Calculated properties

monoclinic TlCaMnBr5 in C2/c | r²SCAN+U+rVV10 | electrons per atom (filled shells, Tl 6s): 2.0 | band centre from the valence band top (filled shells, Tl 6s): -3.15 eV | electrons per atom (filled shells, Tl 6p): 0.8 | electrons per atom (filled shells, Mn 3d): 5.2 | band centre from the valence band top (filled shells, Mn 3d): -2.87 eV | electrons per atom (filled shells, Br 4p): 5.6
orthorhombic AgSnGeS4 in Imma | HSE06 | theoretical band gap: 0.00 eV
monoclinic CsLiHgCl4 in P21/m | r²SCAN+rVV10 | mean Bader charge (Cs): 0.87 e | mean Bader charge (Li): 0.91 e | mean Bader charge (Hg): 0.86 e | mean Bader charge (Cl): -0.66 e
In6Ga7 in R-3m | r2SCAN | reflectance (450 nm): 92 % | reflectance (550 nm): 92 % | reflectance (633 nm): 92 % | reflectance (650 nm): 92 %
tetragonal HfNi15Si4 in P4/mmm | r2SCAN | width of hyperbolic range: 0.00 eV | mean interband ε2 from 800 to 2500 nm: 51
tetragonal Mn3Co in P4/mmm | r2SCAN | field gradient Vzz (Co): 1.76 ×10²¹ V/m² | field gradient's asymmetry (Co): 0.00 | quadrupole coupling size (Co): 17.9 MHz | highest NQR line (Co): 3.84 MHz
ScPSe4 in C2/m | r²SCAN+rVV10 | hole density of states mass: 3.1 m_e | effective density of valence states at 300 K: 1.3e+20 per cm³ | distance to the next valence band: 0.20 eV
NaCmPo2 in R-3m | r²SCAN+rVV10 | energy above hull: 0.0 meV/atom | cohesive energy: 3.74 eV/atom | density: 8.30 g/cm³ | net moment: 0.00 μB per formula unit | formation energy with spin-orbit coupling: -1.097 eV/atom
orthorhombic Ni5Pt6Zn in Immm | r2SCAN | electrons per atom (filled shells, Ni 3d): 8.7 | band centre from the Fermi level (filled shells, Ni 3d): -2.05 eV | electrons per atom (filled shells, Pt 5d): 9.1 | band centre from the Fermi level (filled shells, Pt 5d): -3.63 eV | electrons per atom (filled shells, Zn 3d): 10 | band centre from the Fermi level (filled shells, Zn 3d): -7.30 eV
orthorhombic LaScGe2 in Pnma | r2SCAN | plasma frequency: 2.22 eV | rms Fermi velocity: 2.75 ×10⁵ m/s | resistivity times mean free path: 28.8 ×10⁻¹⁶ Ω m² | lowest plasma frequency: 1.43 eV | highest plasma frequency: 3.17 eV | resistivity times mean free path along best axis: 14.5 ×10⁻¹⁶ Ω m²
monoclinic Bi5Cu4S10 in C2/m | r2SCAN | mean interband ε2 from 800 to 2500 nm: 1.7
Ba2CuReO6 in R-3m | r2SCAN | electron effective mass: 1.80 electron masses